Calculated properties

Q: What does RPBE give for Ga2Ge3O9 (Cm) (compare: mixture)?
A: The RPBE equilibrium volume is 11.36 A^3/atom and the RPBE enthalpy of formation ΔH_f at 0 K is -1.474 eV per atom.